First-principles data

## BST50 (BaSrTi$_2$O$_6$) (R3m, rhombohedral), -1% biaxial strain in the (0001) plane
rigid-ion Morse (force field) results
remark: doubtful
strain energy per atom: 3.014 meV/atom
average in-plane normal stress (+ tensile, − compressive): -3.949 GPa

## Li2TaNbO6 (R-3), +2% biaxial strain in the (0001) plane
DFT-PBE results
remark: doubtful: it includes the strain energy of another functional's geometry
strain energy per atom: -1.800 meV/atom